formula; space group; case; method; remark; result
Ti3Ag4; I4/mmm; -; PBEsol; -; volume 16.4 Å^3/atom
PbOsO3; I41/amd; neutral Os vacancy, 40-atom cell; r2SCAN; -; "mean outward NN displacement Δr around the defect 0.214 Å; maximum change in position of a host atom 0.271 Å"
SrAuBi2(100); P4/nmm; d_slab = 4.7 Å; r²SCAN+SOC; doubtful: it includes the strain energy of another functional's geometry; E_surf 0.42 J/m²
SrAl2Ge2O8; P-3; S dopant on an O site (S_O) (2-fold site), substitution level 1/24; MS-B86bl; doubtful: it includes the strain energy of another functional's geometry; substitution energy E_sub 3.67 eV